Simulation summary

1. RhTi2 (I4/mmm): TM density of states N(E) averaged over approximately EF ± 0.4 eV 0.613 states/eV per atom
2. Ba2MgRuO6 (Fm-3m), Mn substituting for Ru, 1 in 4: r²SCAN+rVV10 (remark: not the ground state) density of states N(E) averaged over approximately EF ± 0.4 eV 0.402 states/eV per atom, near-EF spin polarization 75.41 %, net spin magnetization integrated over the cell 7 μ_B, maximum atom-resolved spin moment 2.432 μ_B
3. Ti6IrNi (Pm-3): DFT-PBEsol density of states N(E) averaged over approximately EF ± 0.4 eV 1.288 states/eV per atom
4. Rh3Nb (Pm-3m), tin-for-niobium substitution, doped with 25% tin: SCAN density of states N(E) averaged over approximately EF ± 0.4 eV 0.633 states/eV per atom
5. Pd6LaTe2 (Cm), neutral palladium-on-tellurium antisite (5-fold site), simulation box of 36 atoms: HISS density of states N(E) averaged over approximately EF ± 0.4 eV 0.374 states/eV per atom
6. Nb5Si3 (Fmmm), magnesium-for-silicon substitution (9-fold site), substituted fraction x = 1/12: hybrid DFT (HSE06) density of states N(E) averaged over approximately EF ± 0.4 eV 0.273 states/eV per atom
7. ε-TaN (P-62m): hybrid DFT (HSE06) density of states N(E) averaged over approximately EF ± 0.4 eV 0.077 states/eV per atom
8. NbTaHf2C4 (I4/mmm): DFT-PBEsol density of states N(E) averaged over approximately EF ± 0.4 eV 0.277 states/eV per atom
9. Ni3In (P63/mmc), Bi substituting for Ni, 1 in 18: DFT (r2SCAN) (remark: doubtful: the average over energy may be far from the value at the Fermi level itself, and can even change the other way) density of states N(E) averaged over approximately EF ± 0.4 eV 0.891 states/eV per atom
10. V3Ti4C2N5 (P-1), neutral vacant titanium site (site 1 of 2), simulation box of 28 atoms: DFT-PBEsol density of states N(E) averaged over approximately EF ± 0.4 eV 0.424 states/eV per atom
11. Zr8CN2 (C2/m): DFT-PBEsol density of states N(E) averaged over approximately EF ± 0.4 eV 0.693 states/eV per atom
12. SnLaMg (P63/mmc), neutral carbon at an interstitial site, simulation box of 36 atoms: DFT-PBEsol density of states N(E) averaged over approximately EF ± 0.4 eV 0.499 states/eV per atom
13. AlV3Zr2 (R-3m), neutral vanadium-on-aluminum antisite, simulation box of 24 atoms: hybrid DFT (HSE06) density of states N(E) averaged over approximately EF ± 0.4 eV 1.013 states/eV per atom
14. AuCuV (Ama2): DFT (LDA) density of states N(E) averaged over approximately EF ± 0.4 eV 0.962 states/eV per atom
15. Mg3Si2 (P4/mbm), neutral magnesium interstitial, simulation box of 40 atoms: DFT (r2SCAN) density of states N(E) averaged over approximately EF ± 0.4 eV 0.284 states/eV per atom
16. Cu2Ag (Fd-3m), neutral silver-on-copper antisite, simulation box of 48 atoms: r²SCAN+SOC density of states N(E) averaged over approximately EF ± 0.4 eV 0.276 states/eV per atom